Simulation summary

FeB-type manganese monoboride, (010) biaxial strain, ε∥ = +1.5%, ε⊥ = 0 | PBEsol+DMFT | largest lasting moment of a d shell in the paramagnet 1.367 μB | largest instantaneous moment of a d shell 2.314 μB | mass enhancement of the quasiparticles 3.208
rhombohedral Ag₈In₃Sn [R3m, No. 160], [0001] axis strained uniaxially by +2% | HSE12 | density of states within about 0.4 eV of the Fermi level 0.293 states/eV per atom | energy relative to the unstrained cell 1.862 meV/atom | uniaxial stress, positive in tension 1.581 GPa
HfRhIn5 [P4/mmm], at 0.5 GPa | r²SCAN | change in volume -0.523 %
BaPbCo2O6 [P-6m2], spins ferromagnetic | GGA-PBEsol | density of states within about 0.2 eV of the Fermi level 0.522 states/eV per atom | spin polarisation near the Fermi level -96.86 % | largest spin moment on one atom 0.758 μB
tetragonal Sr₅CaAl₄ [P4/mmm, No. 123] | PET-OMat-S (machine-learned potential) | shear modulus (Hill average) 13.51 GPa | Young's modulus (Hill average) 33.66 GPa | elastic constant C11 34.00 GPa | elastic constant C12 16.50 GPa | elastic constant C13 18.33 GPa | elastic constant C33 25.79 GPa
trigonal SrZn₅P₄ [P3̄m1, No. 164] | r²SCAN | volume 19 Å³ per atom
monoclinic Pb₂Cd₃SeTe₄ [Cm, No. 8] | GW (G0W0 from r2SCAN) | calculated smallest direct gap 1.914 eV
C6H3F3 [C2/c] | HSE06+D3(BJ) | mean electron effective mass 3.73 electron masses